DFT results

At the harmonic transition-state theory on rev-vdW-DF2 level, the reaction CH2N* → CH2* + N* on W(110) (remark: this method missed its lab check on barriers) shows a 200 °C forward rate constant, log10(k/s⁻¹) of 4.5, a 300 °C forward rate constant, log10(k/s⁻¹) of 6.0, a 400 °C forward rate constant, log10(k/s⁻¹) of 7.1 and a log10 of the reverse rate coefficient in s⁻¹ per surface site at 300 °C, for unit coverages of the reacting species of -2.0.
At the harmonic transition-state theory on rev-vdW-DF2 level, the reaction Cu(hfac)(vtms)* → Cu(hfac)* + vtms* on Al-terminated θ-CuAl2(001) (hfac: hexafluoroacetylacetonate, vtms: vinyltrimethylsilane, SiC5H12) (remark: this method missed its lab check on barriers; it probably has a faster way to split; only an estimate, as no saddle converged) shows a 200 °C forward rate constant, log10(k/s⁻¹) of 3.4, a 300 °C forward rate constant, log10(k/s⁻¹) of 5.2, a 400 °C forward rate constant, log10(k/s⁻¹) of 6.6, a log10 of the reverse rate coefficient in s⁻¹ per surface site at 300 °C, for unit coverages of the reacting species of -3.4 and a log₁₀ of the surface reaction probability per collision from the gas phase at 300 °C of 0.0.
According to harmonic transition-state theory on rev-vdW-DF2, the reaction NH2* + NH* → NH3* + N* on N/Ti-terminated TiN(100) (remark: this method missed its lab check on barriers) has a log10 k$_{fwd}$ (s⁻¹ per site, unit coverages) at 200 °C of 3.1, a log10 k$_{fwd}$ (s⁻¹ per site, unit coverages) at 300 °C of 4.5 and a log10 k$_{fwd}$ (s⁻¹ per site, unit coverages) at 400 °C of 5.5.
At the harmonic transition-state theory on RPBE//rev-vdW-DF2 level, the conversion of Ta(CH$_{3}$CH(CH$_{2}$)CH$_{3}$)Cl$_{4}$* + H* to TaCl$_{4}$* + CH$_{3}$CH(CH$_{3}$)CH$_{3}$* over the Al-terminated (110) surface of Al$_{3}$Ta (remark: a lower minimum lies just before the saddle) shows a log10 k$_{fwd}$ (s⁻¹ per site, unit coverages) at 200 °C of 9.0, a log10 k$_{fwd}$ (s⁻¹ per site, unit coverages) at 300 °C of 9.6 and a log10 k$_{fwd}$ (s⁻¹ per site, unit coverages) at 400 °C of 10.1.
At the harmonic transition-state theory on rev-vdW-DF2 level, the reaction of adsorbed MoH with adsorbed H to give adsorbed Mo and adsorbed H$_{2}$ on the (321) surface of molybdenum (remark: this method missed its lab check on barriers; probably too high; no saddle, and the path may rise further) shows a log10 k$_{fwd}$ (s⁻¹ per site, unit coverages) at 200 °C of 2.1, a log10 k$_{fwd}$ (s⁻¹ per site, unit coverages) at 300 °C of 4.3, a log10 k$_{fwd}$ (s⁻¹ per site, unit coverages) at 400 °C of 5.9 and a log10 of the reverse rate coefficient in s⁻¹ per surface site at 300 °C, for unit coverages of the reacting species of 12.9.
According to harmonic transition-state theory on r2SCAN+rVV10//rev-vdW-DF2, *MoOI$_{4}$ → *MoOI$_{3}$ + *I on Mo$_{3}$Si(110) (Si-terminated) (remark: the same calculation in rev-vdW-DF2 missed its lab check on barriers) has a 200 °C forward rate constant, log10(k/s⁻¹) of 9.9, a 300 °C forward rate constant, log10(k/s⁻¹) of 10.3, a 400 °C forward rate constant, log10(k/s⁻¹) of 10.6, a log10 of the reverse rate coefficient in s⁻¹ per surface site at 300 °C, for unit coverages of the reacting species of 0.7 and a log₁₀ of the surface reaction probability per collision from the gas phase at 300 °C of 0.0.
At the harmonic transition-state theory on rev-vdW-DF2 level, the loss of one H atom from adsorbed Ru(OH) to the Ru(10$\bar{1}$5) surface, leaving RuO* and H* (remark: this method missed its lab check on barriers) shows a 200 °C forward rate constant, log10(k/s⁻¹) of 4.1, a 300 °C forward rate constant, log10(k/s⁻¹) of 5.7, a 400 °C forward rate constant, log10(k/s⁻¹) of 6.8 and a log10 of the reverse rate coefficient in s⁻¹ per surface site at 300 °C, for unit coverages of the reacting species of 1.2.
At the harmonic transition-state theory on r2SCAN+rVV10//rev-vdW-DF2 level, the reaction C6H6* → cyclo[CCHCHCHCHCH]* + H* on Ir(211) (remark: the same calculation in rev-vdW-DF2 missed its lab check on barriers) shows a 200 °C forward rate constant, log10(k/s⁻¹) of 3.3, a 300 °C forward rate constant, log10(k/s⁻¹) of 5.1, a 400 °C forward rate constant, log10(k/s⁻¹) of 6.4, a log10 of the reverse rate coefficient in s⁻¹ per surface site at 300 °C, for unit coverages of the reacting species of 2.9 and a log₁₀ of the surface reaction probability per collision from the gas phase at 300 °C of 0.0.